Formula	Symmetry	expt.	Method	Result
monoclinic Ca3Al2P4	C2/c, no. 15	density 2.474 g/cm³ (monoclinic, 200 K, calculated from X-ray cell)	r2SCAN	density 2.47 g/cm³; energy above competing phases -35 meV/atom; cohesive energy 4.19 eV/atom
orthorhombic Ca2LaHg3	Cmmm, no. 65	-	r2SCAN	density 8.21 g/cm³; energy above competing phases 23 meV/atom; cohesive energy 2.19 eV/atom; states at Fermi level 0.60 per eV per atom
Ba3Ag3Cd2	Cmcm	-	r2SCAN	density 6.26 g/cm³; energy above competing phases 25 meV/atom; cohesive energy 2.40 eV/atom; states at Fermi level 0.75 per eV per atom
Cu7Zn4Sn	P-1	-	r2SCAN	density 8.77 g/cm³; energy above competing phases 59 meV/atom; cohesive energy 3.06 eV/atom; states at Fermi level 0.23 per eV per atom